Formula	Symmetry	Theory	Remark	Energy of mixing ΔE_mix (reference states: CdTe and CdSe, both in space group Fm-3m) [meV atom⁻¹]
cubic Cd4TeSe3	Pm-3m, cubic	DFT-PBE	doubtful: it includes the strain energy of another functional's geometry	27.66